Crystal; Symmetry; System; Method; Energy relative to the unstrained cell [meV/atom]; Mean in-plane stress, positive in tension [GPa]
PdO₂F₂; #2; +1.6% biaxial strain in the (100) plane; rev-vdW-DF2; 1.549; 1.504